Within HSE06 on r2SCAN geometries, an O atom (bonded to 3 In at 2.02 to 2.20 Å) in amorphous InGaZnO_x (In/Ga/Zn molar ratio 4/1/1) (defect-free, quenched sample 1) (remark: such values missed their lab check; a learned potential made the glass) is found to have a ¹⁷O quadrupolar coupling constant C_Q of 5.77 MHz.
Within r2SCAN on HSE06 geometries, P on N's site in wurtzite GaN (P63mc) (charge +1, spin 1/2, about C1 symmetry, nucleus: Ga with 3 N at 1.91 to 1.93 Å and 1 P at 2.25 Å, 2.25 Å from the atom with the most spin) (remark: the isotropic part lacks core polarization; in a test radical the isotropic part was over 25% off the all-electron value) is found to have a gallium-69 contact hyperfine constant of -57.8 MHz and a ⁶⁹Ga anisotropic hyperfine parameter b (A∥ = a + 2b) of 7.97 MHz.
A Ga atom (with a share of the trapped electrons; neighbours O at 1.91, 1.92 and 1.94 Å; nearest metal Zn at 2.51 Å; 1.72 Å from the defect) at an O vacancy holding one H (charge -1; as H on metal; the missing O was bonded to 1 Ga and 2 Zn; nearest metals Zn at 1.6 Å, Ga at 1.7 Å, Zn at 2.1 Å, Zn at 2.8 Å and Zn at 3.7 Å) in reduced-density amorphous InGaZnO4 (ρ = 5.24 g cm⁻³) was studied in r²SCAN (remark: such values missed their lab check; a learned potential made the glass; it may ionize in a larger cell; metals trap two of the electrons, and in HSE06 such forms are almost never as stable as charge +1), where its NQCC C_Q for Ga-71 equals -18.3 MHz and its EFG asymmetry parameter η equals 0.64.
Within CCSD(T)//PBE0-D3(BJ), the gas-phase reaction ZnH(NEt2) → ZnH2 + EtN=CHMe (remark: not checked against measurements) is found to have a one-step enthalpic barrier at 298 K of 163.2 kJ mol⁻¹.
the Kr–Ru pair (neutral atoms, isolated) (lowest electronic state found) was studied in scalar-relativistic r2SCAN (remark: the basis may hold a barely bound electron too tightly), where its HOMO energy at 0.35 Å equals -0.24 eV.
Within rev-vdW-DF2, the elementary step Ta(CH3)3Cl* + Al(CH3)2Cl2* → Ta(CH3)4Cl* + Al(CH3)Cl2* on Al-terminated Al3Ta(110) (remark: this method missed its lab check; the saddle is only one stage's, and another may be higher; DFT didn't follow the whole path) is found to have an activation barrier from reactants adsorbed at infinite separation of 1.90 eV.
gaseous RhI(CO)2 (name: dicarbonyliodorhodium) was studied in ωB97M-V without VV10//ωB97X-D3(BJ) (remark: not checked against measurements), where its orientationally averaged static electronic polarizability equals 15.5 Å³.
Within transition-state theory on ωB97M-V//r2SCAN+rVV10, the etch step (*N)Si(OH)3 + HF(g) → *NH + SiF(OH)3(g) (HF breaking the last Si-N back bond; once the site has reacted with 2 H2O) on β-Si3N4(0001) terminated with 6.0 NH2/nm² and 6.0 NH/nm² (1.50 nm² cell) (remark: r2SCAN+rVV10 missed its lab check on barriers; a higher saddle may lie on the way; a lower path may exist) is found to have a common logarithm of the reaction frequency per free site in s⁻¹ at 250 °C, gas supplied at 1 Torr of -2.7, a common logarithm of the reaction frequency per free site in s⁻¹ at 600 °C, gas supplied at 1 Torr of -0.6, a base-10 logarithm of the forward rate constant in s⁻¹ at 25 °C, with the adsorbed state as the initial state of -9.1, a base-10 logarithm of the forward rate constant in s⁻¹ at 250 °C, with the adsorbed state as the initial state of 0.4 and a base-10 logarithm of the forward rate constant in s⁻¹ at 600 °C, with the adsorbed state as the initial state of 5.4.
the Ga–As pair (neutral atoms, isolated) (lowest electronic state found, classical scattering by the repulsive part of the potential, by centre-of-mass energy) was studied in scalar-relativistic LDA (remark: not checked against measurements), where its transport cross-section σ_tr at E = 100 eV equals 3.64 Å², its transport cross-section σ_tr at E = 300 eV equals 2.33 Å², its transport cross-section σ_tr at E = 1000 eV equals 1.32 Å² and its transport cross-section σ_tr at E = 3000 eV equals 0.677 Å².
Within DD-PBE0, oxygen vacancy in 3:1:1 amorphous In-Ga-Zn oxide (In:Ga:Zn cation ratio) (168-atom sample no. 6, Fermi level at the conduction band minimum, against ½O2) (remark: a learned potential made the glass; not checked against measurements) is found to have a formation energy of the most favorable site in the +2 charge state of 2.25 eV and a formation energy of the most favorable site in the 0 charge state of 2.33 eV.
Within ωB97M-V//ωB97X-D3(BJ), electron-impact ion-pair formation from gas-phase NiOCl giving NiO⁺ and Cl⁻ (remark: not checked against measurements) is found to have a thermochemical threshold at 0 K of 9.08 eV.
An N atom (in C8H24N4Zr; bonded to 2 C and Zr; one of 3 alike) of reacted Zr(NMe2)4 (split into C6H18ClN3Zr (with Cl from the slab, with no bond to the surface) and C2H6N (on Si)) on chlorine-passivated Si(100)-2×1 surface with a single Cl on every dimer atom (coverage 0.85 per nm²) was studied in HSE06 ΔSCF on r2SCAN+rVV10 geometries (remark: its lab check passed, but had no case like this; other products may be lower), where its N 1s core-level binding energy (CLBE, from the surface's pre-adsorption vacuum level, aligned to one measured peak) equals 403.01 eV.
Within TASK on r2SCAN geometries, In2O3 (Ia-3) doped on In sites at an atomic ratio W/(W + In) = 6.25% (1.9×10²¹ cm⁻³) (periodic array of neutral dopants, site beside 6 O, at the undoped r2SCAN lattice, site symmetry 2, no spin-orbit coupling) (remark: not checked against measurements; another form is close in energy, and other methods may prefer it) is found to have a rigid-band Fermi level above the CBM of the pristine host at the same electron density of 1.593 eV and a g(E_F) of the undoped host in the rigid-band model at equal electron concentration of 2.4e+21 per eV per cm³.
wurtzite AlN with In on 16.7% of the cation sites ((0001) film at +1% biaxial strain, one quasi-random Al40In8N48 cell, uniform polarization reversal through the layered hexagonal structure) was studied in HSE06 on r2SCAN+rVV10 geometries (remark: not checked against measurements), where its polarization switching barrier equals 432.5 meV per formula unit.
Antisite vanadium on the Al sublattice in Al3V (I4/mmm) (the 4d Al site, D022 structure) was studied in PBEsol + defect scattering theory (remark: not checked against measurements; only the initial slope, as a whole at.% may add far less; may not be converged with the cell's size; it's magnetic in only some functionals), where its orientationally averaged specific residual resistivity (dilute limit) equals 92.1 μΩ cm per at.%.
Within harmonic transition-state theory on rev-vdW-DF2, the reaction Si(CH3)2(OCH(CH2N(CH3)2)(CH3))* → dmap* + Si(CH3)2* on Cu(111) (dmap: 1-dimethylamino-2-propoxide) (remark: this method missed its lab check on barriers) is found to have a log10(k_f/s⁻¹) at 200 °C of 1.6, a log10(k_f/s⁻¹) at 300 °C of 3.6, a log10(k_f/s⁻¹) at 400 °C of 5.1 and a log10 of the reverse rate constant in s⁻¹ at 300 °C, per site at unit coverages of 8.8.
Within r2SCAN+rVV10//rev-vdW-DF2, the reaction SiCl3F* → SiCl2F* + Cl* on Si-terminated Mo3Si(110) (remark: not checked against measurements) is found to have a surface reaction energy ΔE, each adsorbate in its own cell of -0.95 eV.
CH2NCH on a tetragonal MoSi2(110) surface terminated by both Mo and Si atoms was studied in rev-vdW-DF2 (remark: this method missed its lab check), where its ΔE_f (vs. CH4(g), NH3(g), H2(g)) equals 2.05 eV.
Nb incorporated on the Al sublattice (Nb_{Al}) in alpha-Al2O3 (R-3c) (charge -1, 3 unpaired electrons, no free-carrier scattering, 1e20 defects/cm³, averaged over directions) was studied in r2SCAN + T-matrix and Boltzmann transport (remark: this method missed its lab check on dopants that give free carriers; the defect's scattering is probably a little low; leaves out scattering by the defect's spin or reorientation), where its reduction in lattice thermal conductivity at 300 K equals 28 % and its defect contribution to the thermal resistivity at 300 K equals 10 m K/kW.
Within r2SCAN+rVV10, Ba-doped polar orthorhombic ZrO2 (Pca2₁) with Ba on 3.12% of cation sites and charge-compensating vacancies on 1.56% of O sites (clamped to the polar phase's (001) plane at +3% biaxial strain, in its own lowest orientation, one quasi-random Zr31BaO63 cell) (remark: not checked against measurements) is found to have a ΔE relative to the polar Pca2_1 film of -25.5 meV per formula unit.
Within ωB97X-D3(BJ), the gas-phase ligand-exchange reaction IrF6 + Si2H6 → IrHF5 + SiH3SiH2F is found to have a newly formed Ir–H bond distance in product 1 of 1.59 Å, a Mayer bond order of the first product's new iridium–hydrogen bond of 0.88, a Hirshfeld charge q(Ir) in the first product of 0.77 e, a r_Si–F (new bond in product 2) of 1.61 Å, a MBO(Si–F) for the new bond in the second product of 1.06 and a Si Hirshfeld charge (reaction site, product 2) of 0.33 e.
Within rev-vdW-DF2, CH3NCH adsorbed on Ni/Si-terminated NiSi(010) (axes b < a < c) (remark: this method missed its lab check) is found to have a ΔE_f (vs. CH4(g), NH3(g), H2(g)) of 1.35 eV.
Within r²SCAN, the Σ3 (441)/(225)[1-10] asymmetric tilt grain boundary in fcc Rh (remark: this method missed its lab check) is found to have a grain-boundary energy γ_GB of 0.733 J m⁻² and an areal excess volume of 0.17 Å.
A S–C defect pair (S_{O}–C_{O}) in α-quartz SiO2 (P3_221) (charge +1, C1 symmetry) was studied in HSE06 at r2SCAN's lattice, where its C–S bond length at the defect equals 1.758 Å.